Calculated properties

We ran r2SCAN with semicore states on a Zn atom (bonded to 4 O at 1.84 to 2.15 Å) in amorphous InGaZnO4 of low density (5.53 g/cm³) (defect-free, quenched sample 3) (remark: such values missed their lab check; a learned potential made the glass) and found that its ⁶⁷Zn quadrupolar coupling constant C_Q is -37.3 MHz.
We ran r2SCAN+rVV10 on the etch step (*O)2SiF(OH) + HF(g) + H2O(g) → (*O)SiF2(OH) + *OH + H2O(g) (HF breaking the Si-O back bond, with H2O as the proton's relay) on amorphous SiO2 with an OH coverage of 4.1 nm⁻² (1.45 nm² cell, Si site starting with one 1.59 Å bond to F and 1.59, 1.61 and 1.63 Å bonds to O) (remark: one patch of a glass that a learned potential made; one site of one small amorphous model; the reference surface relaxed to a lower form; the surface is metastable, as it has a lower form) and found that its r(Si–F) for the newly formed bond, product is 1.58 Å and its r(O–H) for the newly formed bond, product is 0.96 Å.